First-principles data

Q: What does hybrid DFT (HSE06) give for interstitial Zr in monoclinic ZrO2 (space group P21/c) (charge +1, spin 1/2, about C1 symmetry, nucleus: Zr with 7 O at 2.05 to 2.28 Å, 5.32 Å from the atom with the most spin) (remark: hardly checked against measurements for such a metal; the orbital term is left out, and may be large; the isotropic part lacks core polarization)?
A: The b(⁹¹Zr) (axial hf coupling, A∥ = a + 2b) is -0.49 MHz.